Si (space group Fd-3m), Pb on Si's site at the intrinsic stacking fault on (111), charge 0 by r²SCAN (VASP) -> Bader charge on Pb at the site closest to the fault plane -0.1 e, minimum Pb–Si separation for the site nearest the fault plane 2.585 angstrom, Pb off-site displacement (site nearest the fault plane) 0.02 angstrom, Q_Bader(Pb), far from the fault -0.2 e, minimum Pb–Si distance far from the fault plane 2.574 angstrom, off-center displacement of Pb far from the fault 0.00 angstrom
SiC (space group F-43m), Si-site Pb at the (111) ESF, charge 0 by r²SCAN -> Bader charge on Pb at the site closest to the fault plane 1.20 e, nearest-neighbour distance of Pb at the site closest to the fault plane 2.147 angstrom, Q_Bader(Pb), far from the fault 1.16 e, dNN(Pb) far from the fault 2.15 angstrom, ΔV_rel at a site remote from the fault plane 12.4 Å^3